Calculated properties

vacant O site with 2 N occupying 2 adjacent O sites, near the amorphous Al2O3/amorphous SiO2 interface, within non-crystalline Al2O3, 1.2 Å from interface no. 1 by HSE06 (remark: one site in one model; shallow levels aren't counted; includes a wider rearrangement of the stack; a more oxidized form may be more stable) → energetically favored charge state with the Fermi level at the top of the valence band of amorphous Al2O3 3 e, stable charge q with the Fermi energy at the amorphous Al2O3 conduction-band edge -4 e